DFT results

Compound	Symmetry	System	Functional	IP [eV]
Mn2InCr3Se8	R-3m, rhombohedral	(10-10) surface, terminated by half a layer of Cr2Se4, with Se beneath, from the bulk band edges	HSE06	5.83
Ti6Ga2O	Fm-3m	(110) surface, ending in 2 Ti over Ti2Ga2O, from the bulk band edges	r²SCAN	3.70
CaWF5	C2/c, monoclinic	(11-1) surface, terminated by half a layer of W, with 2 F beneath, from the bulk band edges	HSE06	5.22
CsAl(NH2)4	P4/n, tetragonal	(100) surface, H-terminated, with NH beneath, from the bulk band edges	HSE06	4.96